First-principles data

crystal; space group; system; method; nuclear quadrupole coupling constant (NQCC) of gallium-69 [MHz]; net unpaired spin inside the atomic Voronoi polyhedron [electrons]
wurtzite GaN; P63mc; B on Ga's site next to Fe on Ga's site, charge -1, spin 2, about C1 symmetry, nucleus: Ga with 4 N at 1.92 to 1.96 Å, 3.18 Å from the atom with the most spin; DD-PBE0 on HSE06 geometries; -8.39; 0.006